Calculated properties

With a mean-field microkinetic model on RPBE//rev-vdW-DF2 (worse than guessing on published processes), we obtain for thermal HfSi ALD on Si-terminated HfSi(210) (b < c < a) using a HfF4/Si3H8 pulse sequence (doses: 10 Pa for 2 s then 100 Pa for 10 s, with 5 s purges) (remark: this model missed its lab check; some by-products' volatility is assumed; no growth of HfSi; that may be false, as this functional puts deposition too far uphill) a net Hf growth per cycle (400 °C) of 0.00 atoms/nm² and a net Si growth per cycle (400 °C) of 0.00 atoms/nm².